First-principles data

monoclinic Be5ZnO6 in Cm, neutral oxygen interstitial, supercell size: 36 atoms, reference: pure elements by LDA -> E_f 1.8 eV
tetragonal Fe6PtAu in P4/mmm, neutral iron vacancy (next to 8 Fe and 4 Pt), supercell size: 32 atoms, reference: pure elements by r2SCAN+rVV10 (remark: doubtful: it includes the strain energy of another functional's geometry) -> E_f 1.3 eV
C15 ZrFe2 in Fd-3m, neutral Fe vacancy, 24-atom cell, Fe-rich by PBE -> E_f 2.7 eV
rhombohedral GaSc3O6 in R-3, neutral scandium vacancy (site 2 of 2), supercell size: 40 atoms, reference: pure elements by r²SCAN -> E_f 13.2 eV
CuPt-ordered Ga2PAs, neutral gallium-on-arsenic antisite defect, supercell size: 28 atoms, reference: pure elements by PBE -> E_f 2.1 eV
hexagonal HfZr3 in P-6m2, neutral zirconium-on-hafnium antisite defect, 36-atom supercell, Zr-rich conditions by LAK (remark: doubtful: it includes the strain energy of another functional's geometry) -> E_f 0.4 eV
Hf5Al2C3 in R-3m, neutral Hf interstitial, 30-atom cell, from the pure elements by PET-OMAD-S (machine-learned potential) -> E_f 1.3 eV
tetragonal HfZrC2 in P4/mmm, neutral zirconium vacancy, supercell size: 32 atoms, reference: pure elements by PBEsol (remark: doubtful: it includes the strain energy of another functional's geometry) -> E_f 9.5 eV
tetragonal RbTl2Bi in I4/mmm, neutral rubidium vacancy, referenced to the elemental phases, 32 atoms per supercell, biaxial ε∥ = -0.8% in (001) by PBEsol -> E_f 1.0 eV
orthorhombic MoP in Amm2, neutral phosphorus interstitial, P-rich chemical potentials, 32 atoms per supercell, biaxial ε∥ = +2% in (10-10) by LDA (remark: doubtful: it includes the strain energy of another functional's geometry) -> E_f 3.5 eV
monoclinic Sn4S5TeSe2 in Cm, neutral selenium-on-sulfur antisite defect (site 3 of 4), supercell size: 24 atoms, reference: pure elements by r²SCAN -> E_f 0.2 eV
hexagonal LiYGa4 in P-6m2, neutral yttrium vacancy, supercell size: 36 atoms, reference: pure elements by LDA (remark: doubtful: it includes the strain energy of another functional's geometry) -> E_f 3.3 eV
Hf3ZrO8 in Amm2, neutral Hf vacancy (site 2 of 2), 24-atom cell, from the pure elements by PBE -> E_f 16.8 eV
tetragonal Nb5CN4 in I4/m, neutral niobium vacancy (next to 2 C and 4 N), supercell size: 30 atoms, reference: pure elements by PBE -> E_f 0.7 eV
RbSn2AsBr2 in P-6m2, neutral Sn vacancy, 24-atom cell, from the pure elements by r²SCAN -> E_f -0.1 eV
trigonal MgAl2TiO6 in P-3m1, neutral oxygen vacancy (next to 1 Al), supercell size: 40 atoms, reference: pure elements by PBEsol -> E_f 5.4 eV
trigonal SnSi3Ge4 in P3m1, neutral germanium vacancy (site 4 of 4), supercell size: 32 atoms, reference: pure elements by LAK (remark: doubtful: it includes the strain energy of another functional's geometry) -> E_f 3.8 eV
hexagonal SiGe in P63mc, neutral germanium vacancy (site 2 of 2), 32-atom supercell, Ge-rich conditions by MACE-MPA-0 (machine-learned potential) -> E_f 2.2 eV
triclinic In5AlP6 in P1, neutral aluminum-on-indium antisite defect (site 3 of 5), supercell size: 24 atoms, reference: pure elements by PBE+D3(BJ) (remark: doubtful: it includes the strain energy of another functional's geometry) -> E_f -0.8 eV
hexagonal NbWS4 in P-6m2, neutral tungsten-on-niobium antisite defect, supercell size: 24 atoms, reference: pure elements by PBE+D3(BJ) -> E_f 0.6 eV
tetragonal HfSi4C5 in I-4, neutral silicon-on-carbon antisite defect (next to 1 Hf and 3 Si), supercell size: 40 atoms, reference: pure elements by PET-MAD-S 1.6 (machine-learned potential) -> E_f 4.1 eV
rhombohedral Ag2ClBr in R-3m, neutral chlorine vacancy, -1.5% equibiaxial strain in (0001) ∥ cubic {111}, supercell size: 28 atoms, pure elemental reservoirs by PBEsol (remark: doubtful: it includes the strain energy of another functional's geometry) -> E_f 3.2 eV
tetragonal GeSi5N8 in I-4, neutral silicon vacancy (site 2 of 2), supercell size: 28 atoms, reference: pure elements by SevenNet-0 (machine-learned potential) -> E_f 10.3 eV
trigonal In2AlN3 in P3m1, neutral indium vacancy (site 2 of 2), supercell size: 24 atoms, reference: pure elements by PBEsol (remark: doubtful: the cell isn't fully relaxed) -> E_f 6.1 eV